Computed values

DFT (PBEsol) predicts that AlScCu2O4 (No. 166) (superlattice period 1 + 1) has an average ε_∞ of 5.905, a strong-absorption onset (α = 10 μm⁻¹) of 2.278 eV, an optical reflectance for 589 nm light of 25.73 %, a RI at 589 nm of 3.054, an optical constant k at λ = 589 nm of 0.105 and a RI at 193 nm of 1.712. MACE-MPA-0 (machine-learned potential) predicts that Ir5Mn (No. 65) has a Voigt–Reuss–Hill shear modulus of 195.9 GPa, a modulus of elasticity (Hill average) of 489.5 GPa, a highest zone-center phonon frequency of the computed cell of 205.0 1/cm, a Poisson's ratio ν_H in the Hill approximation of 0.249, a polycrystalline longitudinal elastic wave velocity v_l of 5.436 km s⁻¹ and a speed of sound (shear waves, polycrystal) of 3.141 km s⁻¹.